Computed values

orthorhombic NbBa2O3N (space group No. 63)
functional: r2SCAN
nitrogen 2p occupation number per atom: 4.2
N 2p-band center vs. VBM (occupied states): -2.12 eV

hexagonal GaMn3Ti2 (space group No. 194)
functional: r2SCAN
gallium 4p occupation number per atom: 2.9
occupied Ga 4p band center relative to the Fermi level: -3.08 eV

triclinic Li3FeVP2O10H2 (space group No. 1)
functional: r²SCAN+U
total magnetic moment per atom: 0.00 μ_B/atom

rhombohedral Y8AsP4S3 (space group No. 166)
functional: r2SCAN
C_abs/V of a small sphere in water (400–700 nm): 8.5 μm²/μm³
C_abs/V of a small sphere in water (700–1350 nm): 24 μm²/μm³

rhombohedral VPb2Cl6 (space group No. 148)
functional: r²SCAN+U+rVV10
total magnetic moment per atom: 0.00 μ_B/atom

Sc4Ir3Al16 (space group P4/mmm)
functional: r2SCAN
3d-projected local density of states at the Fermi level per eV per scandium atom: 0.38
5d-projected local density of states at the Fermi level per eV per iridium atom: 0.19
3p-projected local density of states at the Fermi level per eV per aluminum atom: 0.14

rhombohedral Y8Ge3PS4 (space group No. 166)
functional: r2SCAN
4d-projected local density of states at the Fermi level per eV per yttrium atom: 0.24
4s-projected local density of states at the Fermi level per eV per germanium atom: 0.001
4p-projected local density of states at the Fermi level per eV per germanium atom: 0.14
3p-projected local density of states at the Fermi level per eV per phosphorus atom: 0.043
3p-projected local density of states at the Fermi level per eV per sulfur atom: 0.040

monoclinic SnCaO3 (space group No. 15)
functional: r2SCAN
electron effective mass m*: 0.39 m₀

hexagonal GaPtNb (space group No. 187)
functional: r2SCAN
Bader partial charge averaged over Nb sites: 1.19 e
Bader partial charge averaged over Pt sites: -1.24 e
Bader partial charge averaged over Ga sites: 0.05 e

orthorhombic Ir2ZrY2 (space group No. 71)
functional: r2SCAN
unscreened plasma frequency: 3.81 eV
RMS Fermi velocity: 4.18 ×10⁵ m/s
λ × ρ0: 14.9 ×10⁻¹⁶ Ω m²
ħω_p,min: 2.59 eV
max. plasma freq.: 4.63 eV
ρ0λ along the best axis: 11.5 ×10⁻¹⁶ Ω m²

La7GeN5 (space group Cmcm)
functional: r2SCAN
spontaneous magnetization: 0.024 T
spin polarisation at the Fermi level: 12 %

monoclinic Au3Pd2Mn2 (space group No. 12)
functional: r2SCAN
manganese 3d occupation number per atom: 5.4
occupied Mn 3d band center relative to the Fermi level: -3.46 eV
palladium 4d occupation number per atom: 9.5
occupied Pd 4d band center relative to the Fermi level: -2.74 eV
gold 5d occupation number per atom: 9.7
occupied Au 5d band center relative to the Fermi level: -4.79 eV

rhombohedral HfYN2 (space group No. 166)
functional: r2SCAN
total DOS at the Fermi energy calculated with SOC: 0.21 per eV per atom
cohesive energy including spin-orbit coupling: 6.90 eV atom⁻¹

monoclinic NbFeSe2 (space group No. 14)
functional: r²SCAN+rVV10
3d-projected local density of states at the Fermi level per eV per iron atom: 0.16
4d-projected local density of states at the Fermi level per eV per niobium atom: 0.47
4p-projected local density of states at the Fermi level per eV per selenium atom: 0.058

rhombohedral ordered BaSe0.5S0.5 (space group No. 160)
functional: r²SCAN+rVV10
V/N: 34.2 Å^3/atom

monoclinic CdTlRbBr4 (space group No. 11)
functional: r²SCAN+rVV10 shifted to the HSE06 gap
RI at 589 nm (along b): 1.89
RI (589 nm, ⊥ bc plane): 1.92
refractive index for 589 nm light polarised parallel to the c-axis: 1.95

orthorhombic Pt3Fe (space group No. 65)
functional: r2SCAN
CIELAB lightness L*: 86
CIELAB a*: 0.00
b*: 3
C* (CIELAB color): 3

monoclinic Cr2Ac3LiO9 (space group No. 5)
functional: r²SCAN+U
Cr spin moment magnitude (with SOC): 1.59 μB

orthorhombic SnGe2Te2Se (space group No. 36)
functional: r²SCAN+rVV10
a-axis hole mass mh,a: 0.55 m₀
hole effective mass along [001]: 0.56 m₀
b-axis hole effective mass: 0.57 m₀

orthorhombic NiCo6Ti5 (space group No. 71)
functional: r2SCAN
V/N: 12.8 Å^3/atom

tetragonal PdNiS2 (space group No. 115)
functional: r2SCAN
3d-projected local density of states at the Fermi level per eV per nickel atom: 0.31
4d-projected local density of states at the Fermi level per eV per palladium atom: 0.077
3p-projected local density of states at the Fermi level per eV per sulfur atom: 0.030

monoclinic Al13Ru4 (space group No. 12)
functional: r2SCAN
4d-projected local density of states at the Fermi level per eV per ruthenium atom: 0.41
3p-projected local density of states at the Fermi level per eV per aluminum atom: 0.17

PrNi12B6 (space group Cmc21)
functional: r2SCAN
nearest-neighbour Ni–B distance: 1.99 angstrom
nearest-neighbour Pr–B distance: 3.04 angstrom

orthorhombic CuRuY (space group No. 74)
functional: r2SCAN
formation energy from the elements: -0.28 eV atom⁻¹